First-principles data

[PBEsol] MnSe (Fm-3m) (remark: not the ground state): magnetic moment per atom = 2.16 μ_B/atom
[MEAM (force field)] Mn2FeNi (P4/mmm): atomic volume = 11.9 Å^3/atom
[MACE-MPA-0 (machine-learned potential)] Fe2RuPd (P4/mmm) (remark: not the ground state): formation energy = 0.09 eV atom⁻¹
[PET-OMat-S (machine-learned potential)] InAl2BAs4 (P3m1): atomic volume = 22.5 Å^3/atom